First-principles data

compound; case; method; remark; Al_Cu–V_Cu pair migration barrier along [-101] [eV]; Al_Cu–V_Cu pair migration barrier along [1-21] [eV]; migration activation energy Em of interstitial(cy) Al parallel to [-101] [eV]; migration activation energy Em of interstitial(cy) Al parallel to [1-21] [eV]
Al diffusion along the coherent interface of Cu(111) with two sheets of h-BN; 1:1 coincidence cell, rotation angle 0°, BN strained by 0.7% and 0.7%; r2SCAN+rVV10; "the same calculation in r2SCAN missed its lab check; an idealized interface"; 0.75; 0.75; 1.15; 1.15